{"compound": "reaction SiHF(g) + e⁻ → SiF(g) + H⁻(g)", "method": "CCSD(T)//ωB97X-D3(BJ)", "remark": "not checked against measurements", "0 K thermochemical threshold energy [eV]": 2.44}
{"compound": "AlN", "system": "iron-for-aluminum substitution (Fe(Al)), charge state +1, 4 unpaired electrons, free-carrier scattering neglected, defect concentration 1 × 10²⁰ cm⁻³", "method": "r2SCAN + T-matrix and Boltzmann transport", "remark": "this method missed its lab check on dopants that give free carriers; the defect's scattering is probably a little low; leaves out scattering by the defect's spin or reorientation; sensitive to a small gap between the defect's levels", "mean defect scattering rate of 2 THz phonons [ns⁻¹]": 1.1, "mean defect scattering rate of 3 THz phonons [ns⁻¹]": 6.6, "mean defect scattering rate of 4 THz phonons [ns⁻¹]": 28, "mean defect scattering rate of 6 THz phonons [ns⁻¹]": 220, "mean defect scattering rate of 8 THz phonons [ns⁻¹]": 100, "mean defect scattering rate of 12 THz phonons [ns⁻¹]": 110}
{"compound": "gaseous Al(nPr)Cl", "system": "name: chloro(propyl)aluminium", "method": "ωB97M-V//ωB97X-D3(BJ)", "positive-ion energy change on relaxing from the neutral's geometry [eV]": -1.00, "anion relaxation energy (E_relaxed − E_neutral geometry) [eV]": -0.42}
{"compound": "In-Ga-Zn oxide (amorphous, 1:3:2 metal atomic ratio)", "system": "O atom (bonded to 2 Ga and 1 Zn; 3.00 Å from the defect) at an O vacancy holding one H (charge +1; as H on metal; the missing O was bonded to 3 Ga; nearest metals Ga at 1.7 Å, Ga at 1.9 Å, Ga at 2.0 Å, Zn at 3.5 Å and Zn at 3.5 Å)", "method": "LAK on r2SCAN geometries", "remark": "such values missed their lab check; a learned potential made the glass", "C_Q (e²qQ/h) of ¹⁷O [MHz]": 5.27}